Calculated properties

Compound & Case & Theory & Remark & Work of separation between the interfacial CoSi2 layer and the rest of the CoSi2 [J/m²] \\
\hline
coincidence interface of Si-terminated CoSi2(111) with Si-terminated 3C-SiC(111) & periodic interface cell with 9:13 surface cells, 13.9° between the lattices, SiC strain 1.5% × 1.5% & RPBE & not checked against measurements; an idealized interface & 2.41 \\